Computed values

AlAsInP (space group No. 25), -2% axial strain in the [100] direction; MS2; effective mass of electrons: 0.30 m₀
ordered Ge0.5Si2.5N4 (space group No. 6), under biaxial strain of -1% in the (010) plane; MS2; effective mass of electrons: 0.47 m₀
O5Ta2 (space group No. 8); GGA-PBEsol; effective mass of electrons: 2.28 m₀
BClHfN2 (space group No. 119); r²SCAN; effective mass of electrons: 1.35 m₀
MgO6Sr2W (space group No. 87), under biaxial strain of -1% in the (001) plane; r²SCAN; effective mass of electrons: 1.24 m₀
cubic BaO3Zr; GGA-PBE; effective mass of electrons: 0.51 m₀
Cd2CsF6Rb (space group No. 225), +2% axial strain in the [111] direction; RPBE; effective mass of electrons: 0.43 m₀
AlO2Rb (space group No. 227), under biaxial strain of +1.6% in the (111) plane; GGA-PBEsol; effective mass of electrons: 0.38 m₀
NaTaSO2 (space group P4/mmm), -1% biaxial strain in the (110) plane; LDA; effective mass of electrons: 0.25 m₀
ordered Sn0.375Si0.625 (space group No. 215); LDA (remark: doubtful); effective mass of electrons: 0.17 m₀
BeMg3Hg3S7 (space group R3m), +1.5% biaxial strain in the (0001) plane; LDA; effective mass of electrons: 0.12 m₀
CPH6F, sheet; TPSS; effective mass of electrons: 0.92 m₀
Cl6PbSi (space group No. 5), +2.4% axial strain in the [100] direction; LAK; effective mass of electrons: 1.59 m₀
ordered Ge0.5Si0.5O2 (space group No. 65), -1.6% axial strain in the [100] direction; GGA-PBE; effective mass of electrons: 0.35 m₀
CdMg5S6 (space group No. 35); rev-vdW-DF2 (remark: doubtful: the gap is so narrow that the bands may be inverted); effective mass of electrons: 0.37 m₀
Mo2S3Se5W2 (space group No. 6), +2.4% biaxial (001) strain at constant perpendicular cell length; GFN1-xTB (tight binding); effective mass of electrons: 0.77 m₀
cubic spinel In2O4Zn, +2% axial strain in the [111] direction; LDA; effective mass of electrons: 0.16 m₀
Al2Mg3O6 (space group No. 160), under biaxial strain of -1.6% in the (0001) plane; GGA-PBEsol; effective mass of electrons: 0.35 m₀
ordered MoS0.5Se1.5 (space group No. 187); GFN1-xTB (tight binding) (remark: doubtful: it relaxed to a cell whose proportions differ from the given one's by over 8%); effective mass of electrons: 1.36 m₀
AlBiO6Pb2 (space group No. 225), under 4 GPa pressure; GGA-PBEsol; effective mass of electrons: 0.23 m₀
O10Ta3V (space group No. 38), shear strain of +1.5% between the [001] and [100] directions; GGA-PBEsol (remark: doubtful); effective mass of electrons: 1.43 m₀
CdPbSe2 (space group No. 166); revTPSS; effective mass of electrons: 0.20 m₀
Sn2SeH2 (space group C2/m); rev-vdW-DF2; effective mass of electrons: 0.29 m₀
ScBO3 (space group R-3c), on the lattice of AlBO3; BLYP; effective mass of electrons: 1.11 m₀
ordered In0.25Ga0.75N (space group No. 38), under biaxial strain of -1.5% in the (010) plane; GGA-PBE; effective mass of electrons: 0.09 m₀
K2SbNbO6 (space group Pmm2), -1% biaxial strain in the (100) plane; RPBE; effective mass of electrons: 0.25 m₀
La4LuSc3O12 (space group P-1), +3% shear strain between [010] and [100]; GGA-PBEsol; effective mass of electrons: 1.37 m₀
Au3CsS2 (space group No. 164); r²SCAN; effective mass of electrons: 0.38 m₀
ordered Mg0.125Zn0.875O (space group No. 6); GGA-PBE; effective mass of electrons: 0.18 m₀
ordered Mg0.4Cd0.6O (space group No. 44); r²SCAN; effective mass of electrons: 0.23 m₀
As2MgO7Zn (space group No. 12), 67% unlike-species pairs, C2 ordering; PBE+D4; effective mass of electrons: 0.35 m₀
ordered Hg0.25Zn0.75S (space group No. 156), under biaxial strain of +0.75% in the (0001) plane; GGA-PBE; effective mass of electrons: 0.12 m₀